DFT results

When SiHCl<sub>3</sub>* on PF<sub>3</sub>-precovered Si-terminated t-MoSi<sub>2</sub>(112) (4.0 PF<sub>3</sub> per nm²) (surface cell area 1.24 nm²) is calculated with rev-vdW-DF2 (remark: this method missed its lab check on clean surfaces; an adsorbed state may be short-lived; the layer has a lower arrangement that the search missed; the search may have missed a lower arrangement of the layer), the adsorption energy (negative if bound) is -0.45 eV and the change in adsorption energy from the clean surface (positive if weaker) is -0.05 eV.

When a C atom (in C6H18N3Ti; bonded to 3 H and N; one of 6 alike) of the adsorbed product of the step Ti(NMe2)4 → Ti(NMe2)3* + NMe2* on bare Ir(111) (coverage 0.98 per nm²) is calculated with RPBE ΔSCF on r²SCAN+rVV10 geometries (remark: its lab check passed, but had no case like this; the product may have lower forms), the core-level C 1s binding energy (from the Fermi level, calibrated to one measured line) is 285.27 eV.

When the W PKA in WS<sub>2</sub> (tungsten disulfide) (2H polytype, coordinated by 6 S, 150-atom supercell, T = 0 K, r2SCAN+rVV10 lattice parameters, recoil direction about 3° from [-1010] and 38° from the direction to a bonded neighbor, impact parameter 1.5 Å with the S atom 1.9 Å ahead, single trajectory at a recoil energy of 32.6 eV) is calculated with PBEsol on r²SCAN geometries (remark: not checked against measurements; run without spin, though a magnetic state lies lower), the energy stored in the relaxed damage is 9.94 eV.

When Li<sub>Si</sub> in Ti<sub>3</sub>SiC<sub>2</sub> (titanium silicon carbide) [P6<sub>3</sub>/mmc] is calculated with PBEsol on r²SCAN geometries (remark: not checked against measurements), the solution energy (against bulk Li and bulk Si) is 1.72 eV.

When an O atom (bonded to 1 In and 2 Ga; 3.81 Å from the defect) at an O vacancy holding one H (charge +1; as H on metal; the missing O was bonded to 1 In and 2 Ga; nearest metals Ga at 1.6 Å, In at 2.5 Å, Ga at 2.8 Å, Ga at 2.8 Å and In at 3.2 Å) in amorphous 2:3:1 indium-gallium-zinc oxide is calculated with r²SCAN (remark: not checked against measurements; a learned potential made the glass; includes a lasting rearrangement of the glass; without the cell's charged background, about 0.2 eV higher per unit of positive charge; with the core hole its sign may differ), the initial-state O 1s binding-energy shift (relative to its element's mean in the defect-free film) is 0.33 eV and the initial-state O 1s binding-energy shift (relative to the same atom without the defect) is 0.02 eV.

When Ru(EtCp)2 adsorbed on aminated monoclinic HfO2(001), with 3.8 bridging NH2 and 3.8 bridging OH per nm² (molecular adsorption, coverage 0.95 nm⁻²) is calculated with r²SCAN+rVV10 (remark: the surface is metastable, as it has a lower form), the shortest nonbonded distance from adsorbate H to surface Hf is 2.96 Å, the largest change in Ru-C bond length on adsorption is 0.019 Å and the largest change in C-C bond length on adsorption is 0.010 Å.

When Sb on Nb's site in NbAl3 [I4/mmm] (rich limits set by the pure elements or spontaneous vacancies, ignoring other compounds) is calculated with r²SCAN (remark: not checked against measurements), the solution energy (Nb-rich, Sb from bulk Sb) is 5.61 eV and the solution energy (Al-rich, Sb from bulk Sb) is 3.68 eV.

When the recoil ejection of SiF(NH2)2 from the surface of a-Si<sub>3</sub>N<sub>4</sub> with NH<sub>2</sub> and NH (reconstructed) + 5.2 HF nm⁻² (SiF(NH<sub>2</sub>)<sub>2</sub> launched as a whole with 11.61 eV along the outward normal, its Si having 1 bond to surface N and lying 1.87 Å below the outermost atom, 1.16 nm² surface cell, T = 0 K, single trajectory) is calculated with r²SCAN molecular dynamics (remark: a learned potential made the glass), the magnetic moment within the SiF(NH2)2's atomic spheres (at 10.3 fs) is 0.00 μB, the magnetic moment within the SiF(NH2)2's atomic spheres (at 20.78 fs) is 0.00 μB, the magnetic moment within the SiF(NH2)2's atomic spheres (at 32.55 fs) is 0.00 μB, the magnetic moment within the SiF(NH2)2's atomic spheres (at 47.55 fs) is 0.00 μB, the magnetic moment within the SiF(NH2)2's atomic spheres (at 65.55 fs) is 0.00 μB and the magnetic moment within the SiF(NH2)2's atomic spheres (at 91.05 fs) is 0.12 μB.

When the dissociation of adsorbed H<sub>2</sub>O into OH* and H* on Ru(0001) bearing 2.9 trimethylenemethane per nm² (1.02 nm² cell, tmm: trimethylenemethane) is calculated with harmonic transition-state theory on r²SCAN+rVV10//rev-vdW-DF2 (remark: the same calculation in rev-vdW-DF2 missed its lab check on clean surfaces' barriers), the log10 of the forward rate constant in s⁻¹ (200 °C) is 6.6, the log10 of the forward rate constant in s⁻¹ (300 °C) is 7.1, the log10 of the forward rate constant in s⁻¹ (400 °C) is 7.5, the log10 of the backward rate constant in s⁻¹ (300 °C, per site at unit coverages) is 3.1 and the log10 of the reaction probability per collision from the gas (300 °C, if the layer doesn't block it) is -4.4.

When the Ge<sub>Si</sub>-B<sub>Si</sub> associate in 4H-silicon carbide (4H polytype, charge 0, spin 1/2, on the hexagonal site of Si and the hexagonal site of Si, about C1 symmetry, nucleus: Ge with 4 C at 1.96 to 1.98 Å, part of the defect, 3.66 Å from the atom with the most spin) is calculated with PBEsol on HSE06 geometries (remark: the isotropic part lacks core polarization), the isotropic ⁷³Ge hyperfine coupling a is 0.98 MHz and the axial ⁷³Ge hyperfine coupling b (A∥ = a + 2b) is -0.10 MHz.

When Be on Al's site next to Be on Al's site in wurtzite AlN [P63mc] (charge -1, Cs symmetry, local vibrational mode: the only one, in a phonon gap) is calculated with HSE06 at r²SCAN's lattice (remark: its lab check passed, but had no case like this), the harmonic wavenumber is 594 cm-1.

We ran r²SCAN on Ta migration by the interstitial mechanism in VN [P-6m2] (remark: not checked against measurements; a lower path may be missing) and found that its migration barrier (within the (001) plane) is 3.45 eV and its solution energy at the highest saddle (against bulk Ta) is 13.19 eV.

We ran rev-vdW-DF2 on AlI<sub>3</sub> on Al-terminated Al<sub>3</sub>Ta(110) with a preadsorbed CH<sub>3</sub>O density of 8.6 × 10¹⁴ cm⁻² (surface cell area 1.4 nm²) (remark: this method missed its lab check on clean surfaces; an adsorbed state may be short-lived; the layer has a lower arrangement that the search missed; it binds differently on the clean surface) and found that its change in adsorption energy from the clean surface (positive if weaker) is 2.08 eV.

When Bi on Ge's site in zinc-blende GeSi [F-43m] (ordered model, charge +1) is calculated with HSE06 (partly with r²SCAN force constants) + T-matrix (remark: not checked against measurements; the real, disordered material conducts heat much less well), the lowest resonant phonon-scattering frequency (sharp or broad, from the scattering phase shifts) is 2.0 THz.

When Sb on B's site at the coherent twin boundary on (111) in BAs [F-43m] (a rotation twin, charge 0) is calculated with HSE06 on r²SCAN geometries (VASP) (remark: not checked against measurements), the segregation energy (on the site nearest the fault plane, negative if bound) is -0.025 eV and the segregation energy (on the lowest site near the fault, negative if bound) is -0.423 eV.

When the S<sub>N</sub>-B<sub>Ga</sub> associate in GaN (gallium nitride) (charge +1, atom: B with 3 N at 1.59 to 1.60 Å and 1 S at 2.08 Å, part of the defect) is calculated with PBEsol ΔSCF on r²SCAN geometries (remark: such values missed their lab check, which had only other elements), the core-level B 1s binding-energy shift (relative to B on Ga's site at charge 0) is 0.45 eV.